Computed values

## CH4 on GaN(0001) carrying F at a 3:4 ratio to the top Ga atoms, coverage 0.95 per nm², intact
r²SCAN+rVV10 results
remark: the slab has an unscreened polarization field; a bond of the surface opens
shortest C_ads–Ga_surf bond distance: 2.41 Å
maximum change in C–H bond length upon adsorption: 0.019 Å